When a F substitutional on S in Cd3BeS4 [P-43m, No. 215] (in the growth that favours it most) is calculated with r2SCAN with HSE06 band edges, the formation energy with Fermi level in mid gap is 1.18 eV.